First-principles data

DFT-r2SCAN run on scheelite-type WSrO4 finished: band-gap shift per unit pressure = -3.3 meV/GPa, computed ∂E_g/∂(ln V) = 0.24 eV, computed hydrostatic deformation potential of the lowest direct gap (dE/d ln V) = 0.24 eV, bulk modulus (K) = 73.1 GPa; vs expt.: pressure slope of the gap = 3.7 meV/GPa (scheelite, direct gap), bulk modulus = 64 GPa
r2SCAN+rVV10 run on Al(C4O4)(OH)·3H2O (space group P-1) finished: band-gap shift per unit pressure = -54.3 meV/GPa, computed ∂E_g/∂(ln V) = 1.20 eV, computed hydrostatic deformation potential of the lowest direct gap (dE/d ln V) = 1.21 eV, bulk modulus (K) = 22.0 GPa
DFT-r2SCAN run on SrSO3 (space group P21/m) finished: band-gap shift per unit pressure = -16.2 meV/GPa, computed ∂E_g/∂(ln V) = 1.00 eV, computed hydrostatic deformation potential of the lowest direct gap (dE/d ln V) = 0.90 eV, bulk modulus (K) = 61.7 GPa
DFT-r2SCAN run on Rb2MoI6O18 (space group R-3) finished: band-gap shift per unit pressure = 8.5 meV/GPa, computed ∂E_g/∂(ln V) = -0.23 eV, computed hydrostatic deformation potential of the lowest direct gap (dE/d ln V) = -0.23 eV, slope of ln(magnetic moment) vs. ln(volume) = 0.06, bulk modulus (K) = 26.7 GPa
DFT-r2SCAN run on Zn4CdO5 (space group I-4m2) finished: band-gap shift per unit pressure = 3.9 meV/GPa, computed ∂E_g/∂(ln V) = -0.55 eV, computed hydrostatic deformation potential of the lowest direct gap (dE/d ln V) = -0.55 eV, bulk modulus (K) = 140 GPa
DFT-r2SCAN run on Y2Se2S (space group Cmcm) finished: band-gap shift per unit pressure = -40.2 meV/GPa, computed ∂E_g/∂(ln V) = 2.99 eV, computed hydrostatic deformation potential of the lowest direct gap (dE/d ln V) = 2.32 eV, bulk modulus (K) = 74.3 GPa
DFT-r2SCAN run on MgRh2RuO6 (space group R3) finished: band-gap shift per unit pressure = 0.1 meV/GPa, computed ∂E_g/∂(ln V) = -0.01 eV, computed hydrostatic deformation potential of the lowest direct gap (dE/d ln V) = -0.48 eV, slope of ln(magnetic moment) vs. ln(volume) = 0.16, bulk modulus (K) = 214 GPa
r2SCAN+U run on MnAg2F5 (space group C2/c) finished: band-gap shift per unit pressure = -25.4 meV/GPa, computed ∂E_g/∂(ln V) = 1.41 eV, computed hydrostatic deformation potential of the lowest direct gap (dE/d ln V) = 1.04 eV, slope of ln(magnetic moment) vs. ln(volume) = 0.09, bulk modulus (K) = 55.4 GPa